Simulation summary

compound; symmetry; method; result
LaPtSi3; I4mm; DFT (r2SCAN); "imaginary dielectric function ε_2 (interband only) at 0.5 eV 45; imaginary dielectric function ε_2 (interband only) at 0.75 eV 29; imaginary dielectric function ε_2 (interband only) at 1 eV 22; imaginary dielectric function ε_2 (interband only) at 1.25 eV 20; imaginary dielectric function ε_2 (interband only) at 1.5 eV 23; imaginary dielectric function ε_2 (interband only) at 2 eV 22"
Bi4Pd3RhSr2; P-4m2; r2SCAN+rVV10; "imaginary dielectric function ε_2 (interband only) at 3 eV 7.7; imaginary dielectric function ε_2 (interband only) at 5 eV 7.9"
Pt3Rb; Pmmn; DFT (r2SCAN); "imaginary dielectric function ε_2 (interband only) at 3 eV 4.0; imaginary dielectric function ε_2 (interband only) at 5 eV 3.2"
P3SeY4; I4/mmm; DFT (r2SCAN); "imaginary dielectric function ε_2 (interband only) at 3 eV 7.9; imaginary dielectric function ε_2 (interband only) at 5 eV 8.3"